Ir(hfac)(CO)2* → Ir(CF3C(O)CC(CF3)O)(CO)2* + H* on Ir(211) at 7.7 CO per nm² precoverage, 1.82 nm² cell, hfac: hexafluoroacetylacetonate; harmonic transition-state theory on rev-vdW-DF2 (remark: this method missed its lab check on clean surfaces' barriers; it may split as it lands; may be too fast, as any rise to the separated fragments isn't counted); log₁₀ of the forward rate constant k_f (s⁻¹) at 200 °C: -1.3; log₁₀ of the forward rate constant k_f (s⁻¹) at 300 °C: 1.3; log₁₀ of the forward rate constant k_f (s⁻¹) at 400 °C: 3.1